Simulation summary

formula & space group & case & functional & net spin moment of the cell [μB] & largest spin moment on one atom [μB] \\
\hline
RaPdO$_{3}$ & P6$_{3}$mc, hexagonal & Ag substituting for Pd, 1-in-6 replacement & TASK & 1.001 & 0.306 \\